First-principles data

Q: What does DFT-r2SCAN give for KCrSbAsS7 (P1) (remark: doubtful: it includes the strain energy of another functional's geometry)?
A: The KCrAs2S7–KCrSb2S7 mixing energy (C2 endmembers as reference) is 7.120 meV atom⁻¹.